{"formula": "palladium at the Σ5 (001) twist grain boundary in body-centered cubic molybdenum", "case": "substituting for Mo 1.7 Å from the boundary plane, one solute atom per 0.99 nm²", "xc": "DFT (r2SCAN)", "remark": "this method missed its lab check", "energy change on moving the solute from a substitutional site in bulk Mo to the segregation site [eV]": -1.06}
{"formula": "Pd at the Mo(110)/TiN(111) coincidence interface with Ti-terminated TiN", "case": "one solute atom per 0.98 nm², matched at 14:13 surface cells, rotated by 0.8°, TiN strained by 0.2% and -2.7%", "xc": "DFT-PBEsol", "remark": "not checked against measurements; an idealized interface, with no sites tried inside the TiN", "E_seg,min (from a bulk Mo substitutional site, negative if bound) [eV]": -0.74}